First-principles data

According to SevenNet-0 (machine-learned potential), SnSi2GeO8 (Pm) has a bulk modulus of 245 GPa. At the PBE+D3(BJ) level, a neutral O vacancy (next to 1 Ge and 2 Sn) in SnGeO4 (Cmmm) (24-atom cell) shows a calculated gap between filled and empty levels of 1.474 eV. At the PBEsol level, the (11-20) facet of CdPb (R-3m) (11.8 Å thick film) shows a surface energy of 0.4 J/m². According to PBEsol, $\mathrm{Va_{Si}}^{0}$ (site 1 of 4) in SnGeSi$_{4}$N$_{8}$ (Pm) (28-atom host supercell) has a net spin moment of the cell of 4 μB. At the vdW-DF-cx level, Ag$_{2}$Al$_{5}$ (R-3m) shows a density of states within about 0.4 eV of the Fermi level of 0.323 states/eV per atom. At the PBEsol level, $\mathrm{Ag_{Cu}}$ in Al$_{2}$Cu (P-3m1) (1 of 9 replaced) shows a substitution energy of 0.2 eV. According to PBE+D3(BJ), a 2D sheet of 2H-WSSe (layer number N = 1) (remark: doubtful) has an electron effective mass of 0.64 electron masses. According to HSEsol, a 2D sheet of InS (indium monosulfide) has an electron affinity of 4.2 eV. According to SevenNet-l3i5 (machine-learned potential), ordered Ge$_{0.5}$Si$_{0.5}$O$_{2}$ (P321) has a volume of 17 Å³ per atom. At the LDA level, $\mathrm{Va_{In}}^{0}$ (6-fold site) in Zn$_{3}$In$_{2}$S$_{6}$ (P3m1) (relative to the pure elements, supercell of 33 atoms) (remark: doubtful: it includes the strain energy of another functional's geometry) shows a formation energy of 5.1 eV. At the r2SCAN level, $\mathrm{Va_{Cl}}^{0}$ (next to 2 Br, 4 Cl, 4 Cs and 4 Rb) in Cs$_{3}$Rb$_{3}$Cl$_{3}$IBr$_{2}$ (Cmm2) (36-atom host supercell) shows a net spin moment of the cell of 1 μB and a largest spin moment on one atom of 0.020 μB. At the PBE level, a thin film exposing the (010) face of CoTe$_{2}$ (cobalt ditelluride) (thickness t ≈ 9 Å) shows a work function of 4.7 eV. According to PBE, a neutral Ta vacancy in HfTa3C4 (Pm-3m) (32-atom cell, from the pure elements) (remark: doubtful) has a formation energy of 4.5 eV. According to PBE, a neutral Mn interstitial in MnAs2O6 (P-31m) (27-atom cell) has a net spin moment of the cell of 19.93 μB and a largest spin moment on one atom of 4.018 μB. According to LDA, the (010) surface of CoNiGeSi (Pmn21) (5.3 Å film) has a density of states within about 0.2 eV of the Fermi level of 1.059 states/eV per atom. At the WC level, a 2D sheet of C (carbon) shows a work function of 4.3 eV. At the PET-OMAD-S (machine-learned potential) level, the (1 1 0) facet of Ni$_{2}$InSn (Fm-3m) (9.0 Å thick film) shows a surface energy of 0.7 J/m². According to BLYP, LuInScAlO6 (R3) has a formation energy of -3.0 eV per atom. According to PBE, $\mathrm{Va_{C}}^{0}$ in TiHfCN (R3m) (64-atom host supercell) (remark: doubtful) has a density of states within about 0.4 eV of the Fermi level of 0.266 states/eV per atom. According to PBE, a thin film exposing the (110) face of CoSi$_{2}$ (cobalt disilicide) (~10 Å thick, outermost Co replaced by W) has a work function of 4.8 eV. According to HSE06@PBE, the (11-20) facet of ordered Ge$_{0.25}$Si$_{0.75}$ (R3m) (H-passivated thin film, t = 3.9 Å) has an ionization energy of 5.5 eV. According to r2SCAN, the (111) surface of vacancy-ordered double perovskite Cs2TeCl6 (Fm-3m) (6.2 Å film) has an ionization energy of 6.3 eV. According to rSCAN, $\mathrm{Cd_{Y}}$ in wakefieldite (yttrium orthovanadate) (x_Cd = 25%) (remark: doubtful) has a net spin moment of the cell of 1 μB. At the PBE level, LiSrAlIn2P4 (P-42m) (remark: doubtful: it includes the strain energy of another functional's geometry) shows an energy of mixing from LiSrIn3P4 and LiSrAl3P4 in the P-43m structure of -11.47 meV/atom. At the PBE level, V substituting for W (next to 10 Si) in W2GeSi3 (Cmmm) (1 in 8) shows a density of states within about 0.4 eV of the Fermi level of 0.207 states/eV per atom. According to PBE, CsCl-type RuSi (Pm-3m) has a density of states within about 0.4 eV of the Fermi level of 0.144 states/eV per atom. According to r2SCAN, Y$_{2}$ScSb$_{3}$ (Immm) has a density of states within about 0.4 eV of the Fermi level of 0.138 states/eV per atom. At the PBE0@PBE level, a sheet of In2GaS3 shows a calculated band gap of 3.2 eV. According to PBEsol, $\mathrm{C_{N}}$ (site 2 of 5) in YSc$_{3}$AlN$_{5}$ (Imm2) (x_C = 20%) has a calculated gap between filled and empty levels of 0.000 eV. At the LDA level, a 2D sheet of beta-zirconium nitride chloride (2-layer) shows an electron affinity of 4.9 eV. At the PBEsol level, HfSiC2 (R3m) (remark: without LO-TO splitting) shows a highest zone-center phonon of 781 cm⁻¹. At the PBE+D3 level, MgZn$_{2}$Al$_{2}$Si$_{3}$N$_{8}$ (Pm) (remark: doubtful: it includes the strain energy of another functional's geometry) shows a formation energy of -0.9 eV per atom.